Simulation summary

We ran GFN1-xTB (tight binding) on trigonal TiO2 (titania) in P3_221, No. 154 (+1.5% (0001) biaxial strain) (remark: doubtful) and found that its hole mass (harmonic mean over directions) is 2.432 m_e. Experiment gives unstrained TiO2 (anatase, I41/amd) a hole mass of 0.8 m_e.